Calculated properties

| formula | space group | case | theory | remark | result |
|---|---|---|---|---|---|
| KNbS3 | R3m | - | MACE-MPA-0 (machine-learned potential) | - | C11 63.38 GPa; C12 42.26 GPa; C13 23.99 GPa; C33 61.07 GPa; C44 -3.22 GPa |
| PbGe4 | #119 | - | r²SCAN | doubtful: it includes the strain energy of another functional's geometry | E_f 0.16 eV/atom |
| Co2HfSi2 | #139 | +1.6% strain applied along the [001] axis | PET-OMAD-S (machine-learned potential) | without LO-TO splitting | top zone-centre optical mode 509 cm⁻¹ |
| YLaAl2O6 | #14 | - | LAK | - | effective mass of electrons 0.53 m0 |